First-principles data

crystal	symmetry	method	calculated band gap [eV]
hexagonal LaH2F	P63mc, no. 186	AM05	2.5